Relaxed structures from a DFT study of Cu on Al's site at the P core of the 30° Shockley partial in AlP (F-43m)

They can include metastable forms and reference structures, such as a clean host or a free molecule. Learned potentials proposed many of the starting structures, and made any amorphous part.

The defect in the dipole's cell (Al287CuP288, charge -2), relaxed in r2SCAN:
576
Lattice="20.7067 -18.9869 0.9243 19.6401 18.9869 -0.847 0 0 15.4947" pbc="T T T"
P 12.065 9.078 -0.368
Al 14.316 9.859 -0.251
Al 27.744 9.879 -0.304
P 16.595 5.915 -0.205
P 23.32 5.913 -0.173
Al 18.832 6.697 -0.171
Al 25.55 6.702 -0.226
P 18.815 9.07 -0.183
P 25.521 9.07 -0.228
Al 21.052 9.858 -0.178
P 14.346 12.239 -0.225
Al 16.596 13.026 -0.15
Al 23.291 13.021 -0.171
Al 23.384 3.543 -0.118
P 21.057 12.229 -0.142
P 16.662 15.4 -0.062
P 23.316 15.39 -0.095
Al 14.618 0.372 0.038
Al 21.27 0.383 0.023
Al 18.913 16.205 -0.04
P 12.482 -0.44 0.062
Al 25.946 -2.759 0.214
Al 12.564 -2.754 0.282
P 28.296 -6.704 0.367
P 30.562 -3.471 0.359
Al 10.363 -6.05 0.451
Al 30.542 -5.868 0.455
P 10.407 -3.738 0.459
P 8.105 -6.758 0.573
Al 5.898 -2.786 0.682
Al 32.833 -2.723 0.792
P 5.918 -0.41 0.833
Al 3.776 0.427 0.932
P 39.809 -0.406 1.028
Al 37.591 0.394 1.09
P 33.004 -0.366 1.178
P 4.088 2.785 1.162
Al 6.378 3.541 1.216
P 6.422 5.921 1.324
Al 33.314 3.617 1.416
P 33.352 5.979 1.455
Al 8.689 6.678 1.485
Al 10.942 9.893 1.546
P 9.244 -0.589 1.614
P 11.024 2.704 1.587
P 31.086 2.921 1.57
P 13.21 5.909 1.637
Al 28.884 6.763 1.599
P 28.87 9.12 1.617
Al 13.255 3.525 1.697
P 26.673 5.926 1.705
Al 15.453 6.695 1.717
P 15.447 9.073 1.698
Al 24.404 9.858 1.717
P 24.4 12.226 1.75
P 29.005 -0.418 1.848
P 17.79 2.757 1.815
P 24.51 2.757 1.823
Al 20.021 3.541 1.83
Al 26.731 3.553 1.758
P 19.964 5.913 1.773
Al 22.197 6.699 1.764
P 22.171 9.07 1.755
Al 17.69 9.859 1.751
P 17.71 12.234 1.788
Al 19.951 13.027 1.805
Al 11.377 0.358 1.925
Al 24.643 0.388 1.932
P 20.005 15.4 1.89
Al 22.245 16.206 1.866
P 15.722 -0.399 2.021
P 22.422 -0.407 1.963
Al 17.931 0.389 1.979
P 18.092 -16.217 2.128
Al 20.327 -15.418 2.09
P 20.326 -3.559 2.1
Al 15.841 -2.762 2.134
Al 22.558 -2.773 2.103
P 20.393 -13.044 2.166
Al 22.637 -12.257 2.173
Al 15.939 -12.234 2.224
P 15.942 -9.868 2.248
P 22.657 -9.882 2.2
Al 18.173 -9.082 2.204
Al 24.904 -9.099 2.241
P 18.151 -6.715 2.186
P 24.893 -6.723 2.214
Al 20.383 -5.928 2.169
P 13.634 -3.579 2.234
P 27.095 -3.557 2.189
Al 29.336 -2.732 2.226
Al 31.064 0.645 2.17
Al 13.676 -5.936 2.272
Al 27.138 -5.929 2.281
Al 9.234 -2.872 2.302
P 29.408 -9.911 2.378
Al 11.469 -9.1 2.379
P 11.455 -6.745 2.411
P 31.668 -6.698 2.423
Al 6.988 -5.97 2.519
Al 33.929 -5.94 2.626
P 7.005 -3.613 2.574
Al 7.264 0.381 2.627
P 33.983 -3.565 2.713
Al 36.253 -2.782 2.806
P 2.741 -0.405 2.879
Al 0.536 0.403 2.93
P 36.465 -0.414 3.004
Al 34.245 0.365 3.102
P 7.543 2.713 3.147
P 34.391 2.757 3.318
Al 32.239 6.75 3.413
Al 9.837 3.447 3.457
Al 30.032 3.681 3.542
P 9.817 5.852 3.456
P 29.993 6.03 3.53
P 12.065 9.076 3.507
Al 12.062 6.681 3.552
Al 25.553 6.713 3.645
P 25.527 9.082 3.644
Al 14.315 9.863 3.624
Al 27.753 9.89 3.567
P 14.399 2.746 3.685
P 27.854 2.759 3.686
Al 16.644 3.532 3.736
P 16.59 5.908 3.67
P 23.325 5.918 3.699
Al 18.831 6.695 3.703
P 18.816 9.07 3.69
Al 21.055 9.861 3.696
P 14.338 12.244 3.651
P 21.069 12.236 3.731
Al 16.588 13.026 3.726
Al 23.306 13.032 3.702
Al 27.962 0.372 3.818
P 21.161 2.756 3.776
Al 23.384 3.547 3.752
P 16.645 15.401 3.819
P 23.361 15.408 3.776
Al 18.894 16.203 3.837
P 19.089 -0.404 3.908
P 25.74 -0.406 3.899
Al 14.524 0.38 3.918
Al 21.3 0.387 3.891
P 21.432 -16.21 4.023
Al 23.684 -15.416 4.029
Al 19.2 -2.771 4.031
P 12.268 -0.41 4.034
Al 16.974 -15.424 4.078
P 17.04 -13.046 4.147
P 23.753 -13.041 4.115
Al 19.274 -12.253 4.11
P 19.29 -9.879 4.138
Al 21.529 -9.091 4.134
P 21.512 -6.719 4.114
Al 17.031 -5.93 4.127
Al 23.754 -5.935 4.137
P 16.981 -3.565 4.064
P 23.699 -3.565 4.062
Al 12.495 -2.768 4.149
Al 25.938 -2.766 4.094
Al 26.008 -12.262 4.174
P 26.036 -9.88 4.192
Al 14.828 -9.09 4.2
P 14.808 -6.73 4.191
P 28.299 -6.699 4.241
P 30.574 -3.46 4.229
P 12.602 -9.884 4.285
Al 28.289 -9.091 4.291
Al 10.311 -5.908 4.332
Al 30.546 -5.863 4.327
P 10.258 -3.511 4.347
P 8.097 -6.735 4.447
Al 5.967 -2.787 4.552
Al 32.867 -2.751 4.655
P 6.225 -0.412 4.651
Al 3.967 0.393 4.774
Al 31.126 0.645 4.763
P 39.745 -0.408 4.916
Al 37.533 0.397 4.981
P 4.121 2.766 5.027
P 33.194 -0.428 5.072
Al 6.393 3.534 5.081
P 6.43 5.916 5.186
Al 33.337 3.622 5.282
P 33.36 5.983 5.333
Al 8.691 6.678 5.36
Al 10.942 9.895 5.42
P 10.981 2.682 5.501
P 31.128 2.901 5.456
P 13.2 5.894 5.519
Al 28.879 6.771 5.481
P 28.868 9.126 5.492
Al 13.242 3.508 5.597
Al 26.722 3.557 5.61
P 19.966 5.913 5.646
P 26.67 5.93 5.575
Al 15.45 6.687 5.594
Al 22.199 6.698 5.636
P 15.444 9.067 5.57
P 22.171 9.069 5.629
Al 17.689 9.856 5.624
Al 24.404 9.855 5.592
P 24.395 12.221 5.629
P 17.799 2.757 5.69
P 24.503 2.758 5.694
Al 20.03 3.541 5.704
P 17.712 12.231 5.658
Al 19.953 13.027 5.675
Al 22.25 16.211 5.727
P 15.736 -0.407 5.832
P 22.405 -0.409 5.849
P 29.182 -0.355 5.752
Al 17.948 0.389 5.819
Al 24.618 0.388 5.818
P 20.01 15.401 5.753
P 18.077 -16.215 6.003
Al 20.315 -15.416 5.966
P 20.388 -13.042 6.041
Al 22.631 -12.249 6.049
Al 20.384 -5.93 6.047
P 20.326 -3.562 5.982
Al 15.849 -2.772 5.988
Al 22.557 -2.775 5.982
Al 15.945 -12.234 6.1
P 15.945 -9.869 6.13
P 22.656 -9.874 6.074
Al 18.176 -9.083 6.081
Al 24.904 -9.09 6.118
P 18.152 -6.716 6.068
P 24.9 -6.713 6.088
Al 13.682 -5.944 6.127
P 13.636 -3.581 6.064
P 27.119 -3.536 6.06
Al 29.365 -2.696 6.099
Al 11.245 0.367 6.055
P 29.41 -9.913 6.248
Al 11.471 -9.107 6.221
P 11.458 -6.751 6.218
Al 27.147 -5.913 6.153
P 31.666 -6.697 6.296
Al 6.984 -5.983 6.408
Al 9.207 -2.888 6.412
Al 33.925 -5.938 6.51
P 6.98 -3.626 6.488
P 33.972 -3.563 6.61
Al 36.24 -2.776 6.691
P 2.775 -0.397 6.68
Al 7.126 0.413 6.724
Al 0.559 0.402 6.757
P 36.427 -0.405 6.918
Al 34.207 0.415 7.038
P 7.508 2.753 7.044
P 9.214 -0.583 7.092
P 34.395 2.787 7.204
P 9.81 5.866 7.334
Al 32.233 6.76 7.286
Al 9.818 3.466 7.381
Al 30.008 3.637 7.392
P 29.998 5.999 7.395
Al 12.06 6.686 7.435
P 12.065 9.08 7.38
Al 27.745 9.877 7.444
P 16.597 5.919 7.545
Al 25.55 6.702 7.522
P 25.521 9.071 7.52
Al 14.318 9.86 7.498
P 14.346 12.239 7.523
Al 27.985 0.417 7.637
P 14.426 2.753 7.562
P 27.824 2.782 7.55
Al 16.658 3.547 7.611
Al 23.386 3.543 7.63
P 23.321 5.914 7.575
Al 18.836 6.699 7.577
P 18.816 9.072 7.564
Al 21.053 9.859 7.57
P 21.058 12.231 7.606
Al 16.596 13.026 7.598
Al 23.292 13.021 7.578
P 25.767 -0.397 7.748
P 21.159 2.754 7.654
P 16.662 15.4 7.686
P 23.315 15.392 7.652
Al 18.913 16.205 7.708
P 19.053 -0.401 7.788
Al 14.689 0.392 7.784
Al 21.276 0.384 7.771
P 21.439 -16.211 7.886
Al 23.693 -15.418 7.891
P 16.961 -3.558 7.94
P 23.707 -3.56 7.935
Al 19.186 -2.768 7.905
P 12.527 -0.443 7.866
Al 16.982 -15.417 7.96
P 17.044 -13.042 8.025
P 23.755 -13.043 7.978
Al 19.276 -12.25 7.988
Al 26.012 -12.27 8.044
P 19.294 -9.878 8.014
Al 21.532 -9.089 8.01
P 21.517 -6.717 7.989
Al 17.02 -5.925 8.002
Al 23.758 -5.931 8.011
Al 12.565 -2.812 8.028
Al 25.947 -2.759 7.962
P 26.036 -9.887 8.062
Al 14.818 -9.083 8.073
P 14.792 -6.719 8.067
P 28.295 -6.702 8.113
P 30.561 -3.471 8.106
P 12.583 -9.86 8.161
Al 28.287 -9.092 8.162
Al 10.366 -6.068 8.203
Al 30.542 -5.868 8.202
P 10.4 -3.747 8.212
P 8.105 -6.758 8.322
Al 5.895 -2.788 8.439
Al 32.832 -2.722 8.54
P 5.943 -0.407 8.58
Al 3.787 0.426 8.678
P 39.81 -0.406 8.777
Al 37.591 0.394 8.838
P 33.004 -0.366 8.926
P 4.091 2.785 8.909
Al 6.378 3.544 8.984
P 6.422 5.924 9.07
Al 33.314 3.617 9.164
P 33.352 5.979 9.204
Al 8.687 6.688 9.244
P 31.086 2.921 9.318
Al 28.884 6.764 9.346
Al 10.943 9.896 9.297
P 9.274 -0.585 9.368
P 11.024 2.701 9.358
P 13.211 5.912 9.391
P 15.448 9.075 9.447
P 28.871 9.121 9.365
Al 13.258 3.529 9.474
Al 26.731 3.553 9.506
P 19.965 5.914 9.521
P 26.674 5.927 9.453
Al 15.456 6.696 9.471
Al 22.198 6.7 9.512
P 22.173 9.071 9.503
Al 17.692 9.86 9.5
Al 24.406 9.86 9.466
P 17.711 12.235 9.536
P 24.402 12.228 9.498
P 29.005 -0.418 9.595
P 17.793 2.759 9.57
P 24.51 2.758 9.571
Al 20.024 3.542 9.58
Al 19.952 13.028 9.553
P 20.006 15.401 9.637
Al 22.247 16.207 9.618
P 22.421 -0.406 9.713
Al 17.931 0.39 9.725
Al 24.643 0.388 9.681
Al 20.327 -15.418 9.838
P 15.72 -0.396 9.775
Al 11.404 0.359 9.776
P 18.092 -16.217 9.876
P 20.393 -13.044 9.914
Al 22.637 -12.257 9.923
P 22.657 -9.882 9.949
P 18.151 -6.714 9.936
Al 20.384 -5.927 9.918
P 20.326 -3.559 9.85
P 27.095 -3.557 9.937
Al 15.84 -2.762 9.878
Al 22.559 -2.773 9.852
Al 31.063 0.646 9.918
Al 15.939 -12.234 9.973
P 15.942 -9.869 9.999
Al 18.173 -9.082 9.953
Al 24.903 -9.098 9.991
P 24.893 -6.723 9.962
Al 13.676 -5.932 10.017
Al 27.138 -5.928 10.029
P 13.632 -3.574 9.986
Al 29.336 -2.732 9.974
P 29.407 -9.904 10.121
Al 11.47 -9.098 10.129
Al 9.243 -2.883 10.075
P 11.456 -6.742 10.165
P 31.669 -6.696 10.169
Al 6.99 -5.97 10.272
P 7.007 -3.61 10.323
Al 33.929 -5.939 10.374
Al 7.271 0.399 10.393
P 33.984 -3.564 10.46
Al 36.254 -2.782 10.553
P 2.752 -0.404 10.625
Al 0.543 0.402 10.676
P 36.465 -0.414 10.751
Al 34.245 0.365 10.849
P 7.561 2.725 10.893
P 34.391 2.758 11.066
P 9.816 5.866 11.194
Al 32.239 6.751 11.161
Al 9.874 3.457 11.28
Al 30.031 3.682 11.29
P 29.993 6.031 11.278
Al 12.061 6.685 11.312
P 12.067 9.081 11.254
Al 27.754 9.894 11.315
P 14.396 2.745 11.442
P 27.854 2.76 11.434
P 16.592 5.91 11.42
P 23.326 5.918 11.447
Al 25.554 6.714 11.393
P 18.817 9.071 11.438
P 25.528 9.083 11.392
Al 14.315 9.865 11.373
Al 21.055 9.862 11.444
P 14.339 12.246 11.399
P 21.16 2.756 11.525
Al 16.631 3.531 11.489
Al 23.384 3.547 11.501
Al 18.83 6.696 11.452
P 21.07 12.237 11.479
Al 16.589 13.028 11.474
Al 23.307 13.033 11.452
P 23.365 15.409 11.524
P 25.739 -0.406 11.648
Al 21.293 0.387 11.638
Al 27.962 0.372 11.566
P 16.646 15.402 11.567
Al 18.896 16.203 11.585
P 19.081 -0.403 11.658
Al 14.467 0.366 11.672
P 21.434 -16.21 11.769
Al 16.974 -15.423 11.826
Al 23.687 -15.418 11.78
P 16.973 -3.56 11.813
P 23.698 -3.565 11.81
Al 19.193 -2.769 11.778
Al 25.937 -2.766 11.843
P 12.247 -0.369 11.843
P 17.04 -13.046 11.895
P 23.755 -13.043 11.861
Al 19.274 -12.252 11.859
Al 26.012 -12.263 11.927
P 19.29 -9.878 11.886
P 26.037 -9.881 11.939
Al 14.826 -9.083 11.947
Al 21.529 -9.09 11.882
P 14.804 -6.723 11.94
P 21.512 -6.719 11.863
Al 17.027 -5.924 11.875
Al 23.754 -5.935 11.885
Al 12.486 -2.692 11.894
P 12.602 -9.882 12.034
Al 28.29 -9.09 12.04
P 28.299 -6.699 11.988
P 30.574 -3.46 11.976
Al 10.312 -5.884 12.086
Al 30.546 -5.862 12.075
P 10.262 -3.494 12.112
P 8.102 -6.732 12.196
Al 5.974 -2.786 12.31
Al 32.867 -2.75 12.402
P 6.234 -0.413 12.404
Al 3.98 0.392 12.524
Al 31.126 0.645 12.511
P 39.748 -0.407 12.66
Al 37.535 0.397 12.726
P 33.194 -0.427 12.819
P 4.123 2.765 12.773
Al 6.401 3.523 12.835
P 6.435 5.91 12.933
Al 33.337 3.622 13.029
P 33.36 5.983 13.08
Al 8.699 6.677 13.11
P 10.971 2.611 13.215
P 31.128 2.902 13.203
Al 28.879 6.772 13.228
P 28.868 9.127 13.239
Al 10.943 9.896 13.168
Al 13.161 3.481 13.334
P 13.203 5.887 13.264
P 26.67 5.93 13.322
Al 15.44 6.686 13.341
P 15.446 9.068 13.317
Al 24.403 9.855 13.339
P 17.795 2.757 13.438
P 24.502 2.758 13.442
Al 26.722 3.557 13.357
P 19.965 5.912 13.394
Al 22.198 6.698 13.384
P 22.171 9.068 13.377
Al 17.689 9.857 13.372
P 17.712 12.232 13.405
P 24.396 12.22 13.377
Al 19.953 13.027 13.422
P 29.182 -0.355 13.499
Al 20.023 3.54 13.452
P 20.011 15.401 13.5
Al 22.252 16.211 13.475
P 15.719 -0.4 13.583
P 22.401 -0.409 13.595
Al 17.925 0.388 13.568
Al 24.614 0.388 13.565
P 18.078 -16.215 13.75
Al 20.317 -15.416 13.713
P 20.321 -3.56 13.729
Al 15.828 -2.759 13.735
Al 22.553 -2.775 13.729
P 20.389 -13.042 13.788
Al 15.945 -12.231 13.847
Al 22.633 -12.25 13.796
P 22.658 -9.875 13.821
Al 18.174 -9.08 13.829
P 18.149 -6.713 13.815
P 24.901 -6.714 13.835
Al 20.381 -5.928 13.794
P 13.62 -3.565 13.806
P 27.12 -3.537 13.807
Al 29.366 -2.697 13.847
Cu 11.177 0.343 13.808
P 15.944 -9.865 13.877
Al 24.906 -9.091 13.866
Al 13.674 -5.92 13.872
Al 27.149 -5.914 13.902
P 29.41 -9.911 13.996
Al 11.469 -9.099 13.968
P 11.457 -6.746 13.965
P 31.667 -6.695 14.044
Al 6.984 -5.976 14.155
P 6.993 -3.627 14.236
Al 9.208 -2.807 14.18
Al 33.926 -5.937 14.257
P 33.973 -3.562 14.357
Al 36.241 -2.776 14.438
P 2.772 -0.397 14.424
Al 0.559 0.402 14.502
Al 7.164 0.381 14.492
P 36.428 -0.405 14.664
P 9.257 -0.535 14.825
Al 34.208 0.415 14.785
P 7.507 2.74 14.791
P 34.396 2.787 14.951
Al 9.839 3.435 15.046
Al 32.233 6.762 15.032
Al 30.008 3.637 15.139
P 9.808 5.855 15.081
P 29.998 5.999 15.142
Al 12.053 6.68 15.168
P 14.41 2.744 15.291
P 27.824 2.782 15.297
Al 27.984 0.417 15.384
P 21.157 2.753 15.401
Al 16.633 3.539 15.351
P 19.048 -0.4 15.534
P 25.766 -0.397 15.494
P 21.439 -16.211 15.633
Al 23.694 -15.42 15.637
Al 16.982 -15.417 15.707
P 23.757 -13.045 15.725
Al 19.277 -12.25 15.734
P 21.517 -6.717 15.735
Al 17.015 -5.92 15.749
P 16.954 -3.554 15.685
P 23.707 -3.56 15.681
Al 19.178 -2.766 15.652
P 17.044 -13.042 15.771
Al 26.017 -12.274 15.788
P 19.294 -9.877 15.76
P 26.038 -9.889 15.81
Al 14.815 -9.077 15.819
Al 21.532 -9.089 15.756
P 14.787 -6.712 15.811
Al 23.758 -5.931 15.757
P 12.583 -9.859 15.906
Al 28.289 -9.096 15.91
